Simulation summary

transition-state theory on rev-vdW-DF2//r²SCAN+rVV10 gives the reaction C3H9OSi* + H* → C3H10OSi at a full inhibitor layer of (dimethylamino)trimethylsilane (bound by SiMe3(NMe2) + H* → SiC3H9* + C2H7N; 3.1 per nm²) on HfO2(-111) (monoclinic, hydroxylated, terminal OH 2.3/nm², bridging OH 2.3/nm²) (A = 1.31 nm² per cell) (remark: r2SCAN+rVV10 missed its lab check on layers' densities and losses; a lower path may exist) an Arrhenius activation energy of the forward reaction at 250 °C of 0.77 eV, a common logarithm of the forward-reaction rate coefficient in s⁻¹ at 250 °C of 6.0 and a log10(k_−1/s⁻¹) for the reverse step at 250 °C of 10.9.